Calculated properties

SevenNet-l3i5 (machine-learned potential) gives AgMnSe2 in R3m an elastic stiffness c44 of 9.88 GPa, a Poisson's ratio (Hill) of 0.411, a polycrystalline longitudinal sound velocity of 3.607 km s⁻¹, an isotropic aggregate VS of 1.401 km s⁻¹ and a Debye temperature ΘD from the average sound velocity of 167.3 K.

SevenNet-0 (machine-learned potential) predicts that CuPbF4 in C2/m has a compression modulus of 40 GPa.